CoBe<sub>3</sub> (Pm-3m)
functional: DFT-r2SCAN
calculated E<sub>gap</sub>: 0.00 eV

LiSc3O4 (Pm-3m)
functional: DFT-r2SCAN
ΔE<sub>f</sub>: -3.21 eV/atom